Calculated properties

At the transition-state theory on optB88-vdW//r²SCAN+rVV10 level, the reaction Ru(C6H6)(chd·H)* + H2 → RuH(C6H6)(chd·H)* + H* (with that H on an atom that held the fragment, and then RuC12H16 leaves to the gas) on amorphous SiO2 with 4.1 OH per nm², carrying the product of O-H* + Ru(C6H6)(chd) → O-Ru(C6H6)(chd·H)* (1.45 nm² cell, gas at 10 Pa) (remark: not checked against measurements; one patch of a glass that a learned potential made; the precursor's own reaction is doubtful; the reference surface relaxed to a lower form; the slab has a lower form; with estimated vibrations) shows an Ea for desorption of the gaseous product (Arrhenius, 250 °C) of 1.51 eV and a common logarithm of k_des in s⁻¹ for the volatile product at 250 °C of 4.6.